## InAlSbAs [R3m]
DFT (PBEsol) results
remark: doubtful: the gap is so narrow that the bands may be crossed or inverted
computed band gap E_g: 0.04 eV

## LaRhAs [I4₁md]
LAK results
density of states N(E) averaged over approximately E_F ± 0.4 eV: 0.526 states/eV per atom

## BiSbSe₃, nanosheet, 2L, θ = 180°, Se atop Se
PBE+D3(BJ) results
remark: doubtful
ionisation energy: 5.51 eV

## CdHgS₂ [Pmn2₁]
GLLB-SC results
harmonic mean of the directional hole effective masses: 0.257 mₑ

## RhNiCu [Imm2]
DFT (PBEsol) results
magnetization M: 0.43 μ_B/atom

## FeNiB₂ [Pmn2₁]
DFT (PBEsol) results
remark: doubtful: it includes the strain energy of another functional's geometry
enthalpy of formation: -0.39 eV atom⁻¹

## BiSbTe₃, nanosheet, bilayer, one layer rotated by 180°, Te over deeper-lying Te
PET-OMAD-S+D3(BJ) (machine-learned potential) results
interlayer binding energy of the bilayer: 0.676 J/m²

## LaPd2Sb2 [P4/nmm]
rVV10 results
remark: doubtful: it includes the strain energy of another functional's geometry
enthalpy of formation: -0.78 eV atom⁻¹

## In₃GaTeSeS₂ [P3m1], periodic 1/1 multilayer
PBE+D3(BJ) results
enthalpy of formation: -0.50 eV atom⁻¹

## Sr₂ZrTiO₆ [P4/mmm], periodic 2/2 multilayer
DFT (r2SCAN) results
average electron effective mass: 0.71 mₑ

## Cd3ZnS2Se2 [Pm]
DFT (PBE) results
cell length a: 6.905 Å
unit cell dimension b: 4.183 Å
c-axis length: 7.281 Å
density ρ: 4.932 g/cm3
mean NN distance: 2.514 Å
lattice angle β of the conventional cell: 90.05 °

## Sn2SSe [P3m1]
DFT (PBE) results
average volume per atom: 28.6 Å³ per atom

## MoVS₂Se₂ [P3m1]
rev-vdW-DF2 results
enthalpy of formation: -0.87 eV atom⁻¹

## MgTlH3 [Pm-3m]
MACE-MPA-0 (machine-learned potential) results
enthalpy of formation: 0.02 eV atom⁻¹

## Ni₆GaGe [P4/mmm], periodic 1/1 multilayer
DFT (PBE) results
magnetization M: 0.12 μ_B/atom

## SnGePAs [Cm]
PET-OMat-S (machine-learned potential) results
VRH shear modulus G: 27.94 GPa
VRH-averaged elastic modulus E: 71.08 GPa
polycrystalline Poisson's ratio ν (Hill average): 0.272
polycrystalline longitudinal elastic wave velocity v_l: 3.988 km s⁻¹
aggregate shear-wave velocity V_S: 2.232 km s⁻¹
Debye temperature (elastic): 264.0 K